First-principles data

one-shot HSE06 on r²SCAN+rVV10 orbitals and geometries predicts that a freestanding HfO2 membrane with (101) faces and 4 cation layers, derived from the polar oIII polymorph (Pca2_1) (P along [001], double-sided H2O adsorption (3 per face) with 1 H⁺ removed at P+ and re-adsorbed at P−, all per 36 Å² cell) (remark: not checked against measurements; sensitive to the arrangement of H) has an ionization potential change ΔI compared with the bare slab (bulk valence band top to vacuum level, both faces averaged) of -0.27 eV.

one-shot HSE06 on r²SCAN+rVV10 orbitals and geometries gives a freestanding ZrO2 membrane with (101) faces and 6 cation layers, derived from the polar oIII polymorph (Pca2_1) (polar along c, added OH⁻/H⁺ ion pairs at 1 per 37 Å² cell, anion on the positive face and cation on the negative) (remark: not checked against measurements; sensitive to the arrangement of H) an ionization potential change ΔI compared with the bare slab (bulk valence band top to vacuum level, both faces averaged) of -0.30 eV.

one-shot HSE06 on r²SCAN+rVV10 orbitals and geometries predicts that a free-standing (111) film of 5 cation layers cut from monoclinic (P21/c) Hf0.5Zr0.5O2 (Hf and Zr in alternate planes, with 4 H2O taken up on each face per 49 Å² cell) (remark: not checked against measurements; sensitive to the arrangement of H) has an ionization potential change ΔI compared with the bare slab (bulk valence band top to vacuum level, both faces averaged) of -0.93 eV.